Simulation summary

Within DFT-r2SCAN, Si at the Zn position (Si<sub>Zn</sub>) in ZnInGaO<sub>4</sub> (R3m, No. 160) is found to have a Si–O nearest-neighbour bond length for charge +2 of 1.67 Å and a displacement of Si from the lattice site in charge state +2 of 0.05 Å.
the gas-phase ion-pair formation e⁻ + Hacac → CH3C(CH)OH⁻ + CH3CO⁺ + e⁻ (parent molecule: acetylacetone (enol)) was studied in CCSD(T)//ωB97X-D3(BJ) (remark: not checked against measurements), where its thermochemical threshold E<sub>th</sub>(0 K) equals 10.40 eV.
Substitutional Sn adjacent to substitutional Ge (Sn<sub>Si</sub>–Ge<sub>Si</sub>) in Si (charge 0, atom: Ge with 3 Si at 2.38 Å and 1 Sn at 2.57 Å, part of the defect) was studied in HSE06 ΔSCF on r2SCAN geometries (remark: such values missed their lab check; one k-point can split like atoms by about 0.3 eV), where its Ge 2p core-level binding energy shift relative to substitutional Ge on the Si site in charge state 0 equals -0.11 eV.
(In, Nb)-codoped t-HfO<sub>2</sub> (P42/nmc) with dopants on 3.12% and 3.12% of cation sites, respectively (zero stress, one Hf<sub>30</sub>InNbO<sub>64</sub> special quasirandom structure (SQS)) was studied in r2SCAN+rVV10, where its volume/cation equals 33.06 Å³.
the gas-phase silylation Ti(CH3)Cl3 + SiH4 → Ti(SiH3)(CH3)Cl2 + HCl was studied in transition-state theory with Eckart tunneling on ωB97M-V//ωB97X-D3(BJ) (remark: not checked against measurements), where its log10 rate constant (cm3 molecule-1 s-1, 100 °C, high-P limit) equals -40.1, its log10 rate constant (cm3 molecule-1 s-1, 200 °C, high-P limit) equals -34.4, its log10 rate constant (cm3 molecule-1 s-1, 300 °C, high-P limit) equals -30.6 and its log10 rate constant (cm3 molecule-1 s-1, 400 °C, high-P limit) equals -27.9.
Within rev-vdW-DF2, the decomposition of surface-bound SiSiSi to surface-bound Si<sub>2</sub> and silicon adatom on Ru(0001) (remark: this method missed its lab check; an adsorbate's atoms are at most weakly bonded to each other) is found to have an activation energy (E<sub>a</sub>) relative to the adsorbed reactant state of 0.18 eV.
oxygen vacancy in W(110)/a-HfO<sub>2</sub>/W(110) stack (in amorphous HfO<sub>2</sub>, 4.1 Å from the outermost electrode layer at interface 1, site with 4 Hf nearest neighbours, areal density 8.8×10¹³ cm⁻²) was studied in DFT-r2SCAN (remark: one site in one model; includes a wider rearrangement of the stack; only its sign was checked against measurements), where its electron Schottky barrier shift (positive if the effective work function rises) equals -0.28 eV.
CH3CH(CH3)NC(CH3)NC(CH)CH3 adsorbed on Al/Ni-terminated NiAl(110) was studied in rev-vdW-DF2, where its shortest interfacial C–Al bond, adsorbate C to surface Al equals 2.00 Å, its shortest interfacial C–Ni bond, adsorbate C to surface Ni equals 2.08 Å, its shortest interfacial N–Al bond, adsorbate N to surface Al equals 1.97 Å, its shortest interfacial N–Ni bond, adsorbate N to surface Ni equals 2.13 Å, its d<sub>max</sub>(C-C) within the adsorbate equals 1.53 Å and its longest C-N bond length in the adsorbate equals 1.48 Å.
an isolated system of one neutral zirconium atom and one neutral cesium atom (lowest electronic state found, head-on collision, vs. center-of-mass energy) was studied in scalar-relativistic Hartree-Fock (remark: not checked against measurements), where its minimum internuclear distance at a collision energy of 1000 eV equals 0.712 Å and its minimum internuclear distance at a collision energy of 3000 eV equals 0.507 Å.
Within r2SCAN+rVV10, an F atom (bonded to W; one of 4 alike) of intact adsorbed WF6 on Ir(111) surface with a 1/4 ML (2×2) oxygen overlayer in fcc hollow sites (θ = 0.98 nm⁻²) (remark: partly dissociated, with a bond stretched by over 18%; a bond of the surface opens) is found to have a F–W bond length of 1.86 Å and a height relative to the topmost heavy atom of the surface before adsorption of 2.7 Å.
N/Ti-terminated TiN(100) with adsorbed Ti(NH)Cl was studied in optB88-vdW//rev-vdW-DF2 (remark: the same calculation in rev-vdW-DF2 missed its lab check), where its ΔE<sub>form</sub> (ref. Ti(s), HCl(g), NH<sub>3</sub>(g), H<sub>2</sub>(g)) equals -2.72 eV.
Within DFT-r2SCAN, wurtzite AlN with B on 8.33% of the cation sites ((0001) film at +2% biaxial strain, one quasi-random Al44B4N48 cell, uniform polarization reversal through the layered hexagonal structure) (remark: the same calculation in r2SCAN+rVV10 missed its lab check; real films switch at far lower fields) is found to have an E<sub>c</sub>,int from the path's maximum slope, forward direction of 29.1 MV/cm and a homogeneous-switching coercive field from the path's steepest slope, backward of 29.2 MV/cm.
wurtzite GaN with La on 8.33% of the cation sites ((0001) film at -2% biaxial strain, one quasi-random Ga44La4N48 cell) was studied in r2SCAN+rVV10, where its mean q<sub>B</sub>(Ga) equals 1.65 e, its mean q<sub>B</sub>(La) equals 1.84 e and its mean q<sub>B</sub>(N) equals -1.67 e.
Hf-doped rutile TiO<sub>2</sub> (1 Hf replacing Ti in 8 formula units) (commensurately strained (101) thin film on SnO<sub>2</sub>, film space group P1) was studied in DD-PBE0 on r2SCAN+rVV10 geometries (remark: not checked against measurements; for one orientation of the dopants), where its theoretical band gap equals 3.5 eV.
the gas-phase dissociative ionization e⁻ + WH2 → WH + H⁺ + 2 e⁻ was studied in B2GP-PLYP-D3(BJ)//ωB97X-D3(BJ) (remark: not checked against measurements), where its thermochemical threshold E<sub>th</sub>(0 K) equals 16.41 eV.
A surface O atom (bonded to H and 2 Al; donating an H bond to O; 2.5 Å below the adsorbate-free surface's top heavy atom) beside intact adsorbed GaMe3 on amorphous Al<sub>2</sub>O<sub>3</sub> with 7.2 OH groups/nm² (θ = 0.90 nm⁻²) was studied in r2SCAN+rVV10 (remark: one small patch, and a learned potential made the glass; the surface is metastable, as it has a lower form; a bond of the surface opens), where its O–H bond length equals 1.02 Å, its minimum O–Al bond length equals 1.79 Å, its max. O-Al bond distance equals 1.80 Å and its H···O distance as donor D in D–H···O equals 1.61 Å.
CsCl-type LiPb (structure optimized with r2SCAN) was studied in HSE06 + Boltzmann transport with a constant mean free path (remark: not checked against measurements; the lattice has imaginary phonons at 295 K in one or more functionals), where its three-axis-averaged transverse orbital Δρ/ρ(0) at Bℓ = 100 T nm (ℓ the mean free path) equals 1.9 %, its three-axis-averaged transverse orbital Δρ/ρ(0) at Bℓ = 1000 T nm (ℓ the mean free path) equals 35 %, its relative resistivity change from orbital motion in a longitudinal magnetic field, averaged over three axes at Bℓ = 100 T nm equals 0.59 % and its relative resistivity change from orbital motion in a longitudinal magnetic field, averaged over three axes at Bℓ = 1000 T nm equals 9.9 %.
the reaction MoH(Cp)* → MoH* + (Cp)* on Si-terminated tetragonal MoSi2(112) was studied in harmonic transition-state theory on optB88-vdW//rev-vdW-DF2 (remark: the same calculation in rev-vdW-DF2 missed its lab check on barriers; no saddle, and the path may rise further), where its log10 of the rate constant of the forward reaction in s⁻¹ at 200 °C equals -3.3, its log10 of the rate constant of the forward reaction in s⁻¹ at 300 °C equals -0.4 and its log10 of the rate constant of the forward reaction in s⁻¹ at 400 °C equals 1.5.
Within ωB97X-D3(BJ), gaseous Sn(NHMe)4⁻ (doublet, anion of: tetrakis(methylamido)tin) is found to have a shortest central atom–ligand distance d(Sn–N) of 2.085 Å, a longest Sn(center)–N(ligand) distance of 2.187 Å, a smallest angle subtended at tin by two bonded nitrogen atoms of 90 degrees and a θ<sub>max</sub>(N–Sn–N) of 174 degrees.
polar orthorhombic (Pca21) ZrO2 with Sr on 3.12% of the cation sites and compensating vacancies on 1.56% of the O sites ((111) film at 0% biaxial strain, one quasi-random Zr31SrO63 cell, uniform polarization reversal through the tetragonal structure) was studied in DFT (LDA) (remark: not checked against measurements), where its ferroelectric switching barrier equals 35.0 meV per formula unit, its ΔE between final and initial polarization states, E<sub>final</sub> − E<sub>initial</sub>, with dopants kept on their original sites equals 24.0 meV per formula unit and its ferroelectric polarization P<sub>s</sub> along c, half of the total reversal 2P_s equals 50.6 μC/cm2.
Within r2SCAN+rVV10 with PBEsol's Born charges and ε∞, Ruddlesden-Popper Sr5Ti4O13 ((001) film at -3% biaxial strain, space group Ccce, the ideal Ruddlesden-Popper cell's axes a ≤ b, single domain at 0 K and fixed strain) (remark: this method missed its lab check) is found to have a mean static dielectric constant ε<sub>0</sub> of 79.9, a static out-of-plane permittivity of 103, an ε<sub>s</sub> along a of 68.3, a static κ along the b axis of 68.3 and a static permittivity ε<sub>c</sub> of 103.
Ce-doped Pbcn Hf<sub>0.5</sub>Zr<sub>0.5</sub>O<sub>2</sub> (6.25 cat.% Ce) (polar-phase (001) in-plane lattice, ε<sub>∥</sub> = 0%, this phase in its lowest-energy epitaxial orientation, single quasirandom Hf<sub>15</sub>Zr<sub>15</sub>Ce<sub>2</sub>O<sub>64</sub> supercell) was studied in DFT-r2SCAN (remark: not checked against measurements), where its pseudocubic short-axis length equals 5.078 Å, its second-longest pseudocubic lattice parameter equals 5.286 Å and its largest of the three pseudocubic cell lengths equals 5.644 Å.
Within DFT-r2SCAN, Ge at the Si position adjacent to As at the Si position (Ge<sub>Si</sub>–As<sub>Si</sub>) in α-quartz SiO<sub>2</sub> (P3<sub>2</sub>21, No. 154) (defect charge of -1) (remark: such values missed their lab check) is found to have an O 1s E<sub>B</sub>(defective) − E<sub>B</sub>(pristine) in the initial-state picture for an atom 3.0 Å from the defect centre of -0.68 eV, a Si 2p E<sub>B</sub>(defective) − E<sub>B</sub>(pristine) in the initial-state picture for an atom 3.4 Å from the defect centre of -1.38 eV, a Si 2p E<sub>B</sub>(defective) − E<sub>B</sub>(pristine) in the initial-state picture for an atom 3.5 Å from the defect centre of -0.73 eV, a Si 2p E<sub>B</sub>(defective) − E<sub>B</sub>(pristine) in the initial-state picture for an atom 3.7 Å from the defect centre of -1.45 eV, a Si 2p E<sub>B</sub>(defective) − E<sub>B</sub>(pristine) in the initial-state picture for an atom 4.0 Å from the defect centre of -0.72 eV and an initial-state ΔE<sub>B</sub>(Si 2p), defective minus perfect crystal, for a single atom 4.3 Å from the defect centre (lower signed value of 2 site types there) of -0.94 eV.
Within r2SCAN+rVV10 with PBEsol's Born charges and ε∞, La/F co-substituted rutile TiO<sub>2</sub> (1 Ti-site La and 1 O-site F per 8 f.u.) (lowest-energy arrangement identified, unstressed, P1, a ≤ b in the ideal rutile setting, single-domain constant-strain response at 0 K) (remark: this method missed its lab check; the rutile cell is partly reconstructed; the cell is polar, so this may be a frozen ferroelectric's response; undoped rutile TiO2 comes out much too soft) is found to have a secant permittivity along c between ±1 MV/cm of 51.8, a polarization change ΔP from 0 to 1 MV/cm along the stiffer of the ±c directions of 4.41 μC/cm2, a stored energy density at 1 MV/cm along c (stiffer field polarity) of 2.19 J/cm³, a field-induced polarization at 1 MV/cm along c (softer field polarity) of 4.60 μC/cm2 and an energy storage density at 1 MV/cm in the softer direction along the c axis of 2.30 J/cm³.